Calculated properties

With r²SCAN+rVV10, we obtain for AgNb2F12 (space group P-1) a heat of formation of -2.96 eV per atom. Calculations on Ce2Y2UO10 (space group R-3m, No. 166) with DFT-r2SCAN yield a heat of formation of -3.72 eV per atom. With DFT-HSE06, we obtain for BaCa3N2F2 (space group P2/c, No. 13) a heat of formation of -1.96 eV per atom. Calculations on BaTm2O4 (space group Pnma, No. 62) with DFT-r2SCAN yield a heat of formation of -3.67 eV per atom. With r²SCAN+rVV10, we obtain for Li10Ca2Te3Se4 (space group P-3m1, No. 164) a heat of formation of -1.48 eV per atom. Calculations on AgScTi2Te6 (space group P-31m, No. 162) with DFT-r2SCAN yield a heat of formation of -0.85 eV per atom. Calculations on CaGaF5 (space group C2/c, No. 15) with r²SCAN+rVV10 yield a heat of formation of -3.51 eV per atom. With DFT-r2SCAN, we obtain for Ba3GeO5 (space group P4/mmm, No. 123) a heat of formation of -2.60 eV per atom. With DFT-r2SCAN, we obtain for YScC (space group F-43m, No. 216) a heat of formation of -0.46 eV per atom. Calculations on K12Hg2BiTe5 (space group R-3m) with r²SCAN+rVV10 yield a heat of formation of -0.98 eV per atom. With DFT-r2SCAN, we obtain for NaSr15Ir8Ta8O48 (space group P1, No. 1) a heat of formation of -2.64 eV per atom. With DFT-r2SCAN, we obtain for TlCO3 (space group Cmcm) a heat of formation of -1.09 eV per atom. Calculations on Ag2Hg2PdF18 (space group P-3, No. 147) with DFT-r2SCAN yield a heat of formation of -1.16 eV per atom. Calculations on Ni8Cu6Sb5 (space group I-4, No. 82) with DFT-r2SCAN yield a heat of formation of -0.06 eV per atom. With r²SCAN+U, we obtain for PdF2-type nickelous fluoride a heat of formation of -2.27 eV per atom. In the lab, NiF2 (P42/mnm) shows a formation enthalpy of -157.2 kcal/mol (298 K). Calculations on β-dimagnesium silicate with DFT-HSE06 yield a heat of formation of -2.88 eV per atom. As measured, it has a formation enthalpy of -2142 kJ/mol (β, 298 K). Calculations on Y3Cu5 (space group Cmcm) with DFT-r2SCAN yield a heat of formation of -0.23 eV per atom. With DFT-HSE06, we obtain for K4CaUSi4O14 (space group P-4n2) a heat of formation of -2.84 eV per atom. Calculations on Be3GePN5 (space group C2, No. 5) with DFT-r2SCAN yield a heat of formation of -0.99 eV per atom. With r²SCAN+rVV10, we obtain for BeSiAs2 (space group P-4m2) a heat of formation of -0.29 eV per atom. With DFT-r2SCAN, we obtain for CoNi12Ga2Sb (space group P4/mmm, No. 123) a heat of formation of -0.15 eV per atom. With r²SCAN+rVV10, we obtain for Sn2Te5 (space group R-3m, No. 166) a heat of formation of -0.13 eV per atom. With r²SCANh, we obtain for Zn16Al15Ge2As15S16 (space group R3m, No. 160) a heat of formation of -0.78 eV per atom. With DFT-r2SCAN, we obtain for Mg3W2N6 (space group C2/m, No. 12) a heat of formation of -0.76 eV per atom.